Simulation summary

We ran r2SCAN+U shifted to the HSE06 gap on orthorhombic CuNiF₄ (No. 65) and found that its refractive index at 589 nm (along a) is 1.59, its refractive index at 589 nm (along b) is 1.56 and its refractive index at 589 nm (along c) is 1.57. We ran r2SCAN on monoclinic MgSiAsP (No. 9) and found that its field gradient Vzz (As) is -17.4 ×10²¹ V/m², its field gradient's asymmetry (As) is 0.83, its quadrupole coupling size (As) is 131 MHz, its highest NQR line (As) is 72.6 MHz, its field gradient Vzz (P) is -6.63 ×10²¹ V/m² and its field gradient's asymmetry (P) is 0.94. When tetragonal TiW₂B₂ (No. 127) is calculated with r2SCAN, the absorption of a small sphere in water (400 to 700 nm) is 12 μm²/μm³ and the absorption of a small sphere in water (700 to 1350 nm) is 3.8 μm²/μm³. When L12 FePd₃ (No. 221) is calculated with r2SCAN, the interband ε2 (3 eV) is 14 and the interband ε2 (5 eV) is 5.1.